First-principles data

gas-phase ion-pair formation e⁻ + MnMe(CO)2 → Mn(CO)2⁺ + CH3⁻ + e⁻ by r2SCAN-D4//ωB97X-D3(BJ) (remark: not checked against measurements) -> thermodynamic threshold energy at 0 K 8.90 eV
the reaction W(C2H5)* → W* + C2H5* on W(110) by rev-vdW-DF2 (remark: this method missed its lab check) -> activation barrier relative to the adsorbed reactant 0.37 eV
SiO2/4H-SiC(1-100), Si atom (bonded to 1 H at 1.47 Å and 3 C at 1.86 to 1.89 Å; 0.4 Å into the 4H-SiC from the interface) in a stack by HSE06 ΔSCF (remark: atoms' shifts narrowly missed their lab check; one small model of the interface; the frozen core made Si's shifts 12% too large in test molecules) -> Si 2p XPS peak shift toward higher binding energy from the average position inside the 4H-SiC -0.30 eV
CH2NH on the mixed aluminum/rhodium-terminated RhAl (110) surface by rev-vdW-DF2 (remark: this method missed its lab check) -> adsorbate binding energy (negative = attractive) -1.37 eV, formation energy taking CH4(g), NH3(g) and H2(g) as reference states 1.03 eV
amorphous In-Zn oxide (In:Zn = 1:1), O atom (bonded to 3 In and 1 Zn at 1.95 to 2.30 Å), defect-free, quenched sample 3 by DFT-r2SCAN (remark: such values missed their lab check; a learned potential made the glass) -> ¹⁷O NMR quadrupolar coupling parameter C_Q -1.83 MHz, asymmetry parameter of the nuclear quadrupole interaction 0.49
CH3N(CH2)CH2CH2N(CH3)CH3 on the mixed nickel/silicon-terminated NiSi (111) surface by rev-vdW-DF2 (remark: this method missed its lab check) -> formation energy taking CH4(g), NH3(g) and H2(g) as reference states 4.26 eV
gaseous SnMe2Et, name: ethyldimethyltin by ωB97M-V//ωB97X-D3(BJ) -> contribution of tin 5p atomic orbitals to the molecular orbital that loses an electron on vertical ionization 62 %, contribution of carbon 2p atomic orbitals to the molecular orbital that loses an electron on vertical ionization 15 %, contribution of tin 5s atomic orbitals to the molecular orbital that loses an electron on vertical ionization 13 %, contribution of hydrogen 1s atomic orbitals to the molecular orbital that loses an electron on vertical ionization 6 %, RMS radius of the orbital vacated by vertical ionization 1.9 angstrom
a-In-Ga-Zn-O (In:Ga:Zn = 2:3:1) containing an F_i defect, Fermi level at the conduction band edge, relative to ½F2 by DD-PBE0 (remark: a learned potential made the glass; not checked against measurements) -> site-to-site standard deviation of the formation energy in charge state -1 0.31 eV
a free-standing (110) film of 12 cation layers cut from anatase (I41/amd) TiO2, bare by HSE06 on r2SCAN+rVV10 geometries (remark: not checked against measurements; the k-mesh can miss a band edge) -> IP (average of both sides) 8.00 eV, mean electron affinity of the two faces 4.12 eV, computed band-gap energy (counting any surface states) 3.87 eV
Mo/Mo(110), single adatom at a close-packed step with alternating Mo and Sb edge atoms by RPBE (remark: the adatom is metastable, as it's lower once it enters or rearranges the surface; the added element's arrangement is assumed) -> energy at the lower step edge relative to the terrace -0.216 eV
clean TaC(100) with adsorbed AlCl3, molecular adsorption, coverage 0.78 nm⁻² by vdW-DF2 (remark: the same calculation in r2SCAN+rVV10 missed its lab check; counts from the monomer, though the vapour can be largely dimers) -> electronic adsorption energy ΔE_ads, exothermic negative -2.00 eV
free pair of neutral cobalt and bismuth atoms, for the lowest-energy unrestricted determinant found by scalar-relativistic LDA (remark: unlike r2SCAN's) -> twice the total spin projection (2S_z) at 1 Å 0.00, twice the total spin projection (2S_z) at 1.5 Å 0.00, twice the total spin projection (2S_z) at 1.8 Å 0.00, twice the total spin projection (2S_z) at 2.2 Å 2
HCOOH on unpassivated C54-TiSi2(001), molecular adsorption, coverage 0.64 nm⁻² by r2SCAN+rVV10 (remark: not checked against measurements; the thin slab distorts; the surface is metastable, as it has a lower form) -> electronic adsorption energy ΔE_ads, exothermic negative -2.26 eV
gas-phase dissociative electron attachment e⁻ + Si(vinyl)Cl3 → SiCl3 + C2H3⁻ by ωB97M-V//ωB97X-D3(BJ) (remark: not checked against measurements) -> thermodynamic threshold energy at 0 K 3.65 eV
gas-phase reaction HCOOH → COOH + H by PBE0-D3(BJ) (remark: not checked against measurements) -> ΔH_r(T = 298 K) 398.0 kJ mol⁻¹, ΔrS at 298 K, 1 bar 118 J/(mol K)
parallel bilayer of GaSe-type AlS on H-MoTe2 in AbA CaaC stacking, stacking notation starts at the bottom, capitals mark anions, common in-plane lattice imposed on the layers by HSE06 on r2SCAN+rVV10 geometries (remark: not checked against measurements) -> E_v(K) vs. top-surface vacuum level -5.157 eV, projected weight of the highest-energy valence band state on layer 1 from the bottom 100 %, projected weight of the highest-energy valence band state on layer 2 from the bottom 0.00 %, conduction band edge at M with respect to the vacuum level above the slab -3.930 eV, contribution of layer 1 from the bottom to the conduction band minimum 4 %, contribution of layer 2 from the bottom to the conduction band minimum 96 %